Compound; Symmetry; System; Functional; Remark; Result
SrNi2Ga2; I4/mmm; (100) surface, 12.4 Å film; r2SCAN; -; DOS near EF (about ±0.2 eV) 0.592 states/eV per atom
Ni2Si3Zr2; P2_1/m; Ti substitutional on Zr (TiZr) (9-fold site), 1/8 substitution; LDA; -; DOS near EF (about ±0.4 eV) 0.498 states/eV per atom
Au7Ag3; P-1; -; optB88-vdW; -; DOS near EF (about ±0.4 eV) 0.254 states/eV per atom
MoNb5W4; P4/mmm; (110) facet, film thickness 4.5 Å; HSE06; doubtful; DOS near EF (about ±0.2 eV) 1.196 states/eV per atom
ScZr2Ni2; P4/mbm; (100) surface, 10.9 Å film; r2SCAN+rVV10; -; WF 3.96 eV
Ge3Ni2Ta; P4/mmm; -; SCAN; -; DOS near EF (about ±0.4 eV) 0.583 states/eV per atom
ClH2O2Tb; P2_1/m; (010) facet, film thickness 5.4 Å; HSE03; not the ground state; calculated bandgap energy 5.02 eV
Cd4S4SeZn; Imm2; (010) facet, film thickness 8.1 Å; HSE03+SOC; -; calculated bandgap energy 2.28 eV
Ge2Si5Sn; I-42m; -; PBEsol; -; "harmonic mean of the directional hole effective masses 0.148 m_e; median photon energy hν for optical transitions 3.387 eV"
AuBe5-type Ni5U; -; Pd substitutional on Ni (PdNi) (16-fold site), 1/20 substitution; PBEsol; -; calculated occupied-unoccupied gap 0.000 eV
TlCNS; Pbcm; (010) surface, 6.7 Å film; HSE06; -; ionization potential (IP) 6.42 eV
B3Mn; C2/m; -; LDA; doubtful: it includes the strain energy of another functional's geometry; ΔHf -0.28 eV per atom